compound, symmetry, case, method, result
K2Au2SnS4, "P-1, No. 2", -, r2SCAN+rVV10, calculated Kane parameter Ep for the transition across the lowest direct bandgap 0.00 eV
NbI5Cl6, "P-1, No. 2", -, r2SCAN+rVV10, calculated Kane parameter Ep for the transition across the lowest direct bandgap 0.48 eV
WOBr4, "I4, No. 79", -, r2SCAN+D4, calculated Kane parameter Ep for the transition across the lowest direct bandgap 1.56 eV; calculated energy of the absorption threshold above the fundamental gap 0.02 eV
LiAlC, F-43m, -, r²SCAN, calculated Kane parameter Ep for the transition across the lowest direct bandgap 9.87 eV
CaLa2GeCl4, "R-3m, No. 166", -, r2SCAN+rVV10, calculated Kane parameter Ep for the transition across the lowest direct bandgap 1.08 eV
B2S3, R-3c, -, r²SCAN, calculated Kane parameter Ep for the transition across the lowest direct bandgap 0.64 eV
Ba2ZnBr6, "Fm-3m, No. 225", -, r²SCAN, calculated Kane parameter Ep for the transition across the lowest direct bandgap 0.00 eV
Al2WO6, "P-31m, No. 162", -, r2SCAN+rVV10, calculated Kane parameter Ep for the transition across the lowest direct bandgap 0.73 eV
SrCuSeF, "P4/nmm, No. 129", -, r2SCAN+rVV10, calculated Kane parameter Ep for the transition across the lowest direct bandgap 2.10 eV
delafossite CuTaN2, -, -, r²SCAN, calculated Kane parameter Ep for the transition across the lowest direct bandgap 1.71 eV
PtSc6Cl10, "P-1, No. 2", -, r2SCAN+rVV10, calculated Kane parameter Ep for the transition across the lowest direct bandgap 0.29 eV
CsSiBr3, "R3m, No. 160", -, r2SCAN+rVV10, calculated Kane parameter Ep for the transition across the lowest direct bandgap 4.44 eV; calculated energy of the absorption threshold above the fundamental gap 0.05 eV
AcCl3, "P63/m, No. 176", "gap: HSE06, wavelength: 589, thickness: 500", r²SCAN, calculated Kane parameter Ep for the transition across the lowest direct bandgap 0.00 eV
Y3HgInCl12, C2/m, -, r2SCAN+rVV10, calculated Kane parameter Ep for the transition across the lowest direct bandgap 0.06 eV
CsGeBr3, "Amm2, No. 38", -, r2SCAN+rVV10, calculated Kane parameter Ep for the transition across the lowest direct bandgap 4.39 eV; calculated energy of the absorption threshold above the fundamental gap 0.13 eV
KI2Cl, P2/m, "gap: HSE06, wavelength: 589, thickness: 500", r2SCAN+rVV10, calculated Kane parameter Ep for the transition across the lowest direct bandgap 0.00 eV
NaLuCdTe3, "Cmcm, No. 63", -, r2SCAN+rVV10, calculated Kane parameter Ep for the transition across the lowest direct bandgap 0.00 eV; calculated energy of the absorption threshold above the fundamental gap 0.14 eV
alpha-TiNBr, "Pmmn, No. 59", -, r²SCAN, calculated Kane parameter Ep for the transition across the lowest direct bandgap 1.41 eV; calculated energy of the absorption threshold above the fundamental gap 0.00 eV
Hg3Ta2O2F8, P1, -, r2SCAN+rVV10, calculated Kane parameter Ep for the transition across the lowest direct bandgap 3.92 eV
chalcopyrite CdSiAs2, -, "gap: HSE06, wavelength: 589, thickness: 500", r2SCAN+rVV10, calculated Kane parameter Ep for the transition across the lowest direct bandgap 5.02 eV
NaSbSCl2, "Cmcm, No. 63", "gap: HSE06, wavelength: 589, thickness: 500", r²SCAN, calculated Kane parameter Ep for the transition across the lowest direct bandgap 0.29 eV
Rb3Sn2Br9, "P3m1, No. 156", -, r2SCAN+rVV10, calculated Kane parameter Ep for the transition across the lowest direct bandgap 1.34 eV
InSnF3, "R3m, No. 160", -, r²SCAN, calculated Kane parameter Ep for the transition across the lowest direct bandgap 8.43 eV
KBa4Sb3O, "I4/mcm, No. 140", -, r2SCAN+rVV10, calculated Kane parameter Ep for the transition across the lowest direct bandgap 0.02 eV; calculated energy of the absorption threshold above the fundamental gap 0.35 eV
Na2PtI6, "P312, No. 149", -, r2SCAN+rVV10, calculated Kane parameter Ep for the transition across the lowest direct bandgap 0.01 eV; calculated energy of the absorption threshold above the fundamental gap 0.19 eV
Sr13Sn5Te18, "Cm, No. 8", "gap: HSE06, wavelength: 589, thickness: 500", r2SCAN+rVV10, calculated Kane parameter Ep for the transition across the lowest direct bandgap 1.70 eV
chalcopyrite MgSnP2, -, -, r2SCAN+rVV10, calculated Kane parameter Ep for the transition across the lowest direct bandgap 3.63 eV; calculated energy of the absorption threshold above the fundamental gap 0.11 eV
Na5CaSnSb, "P-6m2, No. 187", -, r2SCAN+rVV10, calculated Kane parameter Ep for the transition across the lowest direct bandgap 3.03 eV; calculated energy of the absorption threshold above the fundamental gap 0.18 eV
Sn3BrF5, "P21/c, No. 14", -, r²SCAN, calculated Kane parameter Ep for the transition across the lowest direct bandgap 1.55 eV
Na16PdO7, "Fm-3m, No. 225", "gap: G0W0, wavelength: 589, thickness: 500", r²SCAN, calculated Kane parameter Ep for the transition across the lowest direct bandgap 1.55 eV
CsAuSe3, C2/c, -, r2SCAN+rVV10, calculated Kane parameter Ep for the transition across the lowest direct bandgap 0.33 eV
SrCu2O2, "I41/amd, No. 141", "gap: HSE06, wavelength: 589, thickness: 500", r²SCAN, calculated Kane parameter Ep for the transition across the lowest direct bandgap 3.58 eV